Computed values

With DFT-PBEsol, we obtain for the band of the rock of CH3 bonded to Si (mixed with the symmetric Si-O stretch of O bonded to two Si; the 2nd highest in wavenumber of 3 such; 2 modes per cell) at the reacting site after the step O-H* + O-SiMe2(NMe2)* → (O)2SiMe2* + HNMe2 (earlier: SiMe2(NMe2)2 binds at O-H and loses NMe2 as HNMe2) on amorphous SiO2 surface carrying 4.1 × 10¹⁴ OH/cm² (supercell cross-section 1.5 nm²) (remark: not checked against measurements; one small patch, and a learned potential made the glass; the product may have lower forms) an IIR per cell (E ⊥ surface) of 0.1 km/mol.
With DFT-PBEsol, we obtain for the band of the Ge-Si stretch of SiH3 bonded to Ge (2 modes per cell) at the reacting site after the step Si2H6(g) → SiH3* + SiH3* (at two bonded surface atoms (bare Ge and bare Ge)) on H/Si(110) (H-capped everywhere but the reacting site) (supercell cross-section 1.3 nm²) (remark: not checked against measurements; the product may have lower forms) an IIR per cell (E ⊥ surface) of 0.0 km/mol.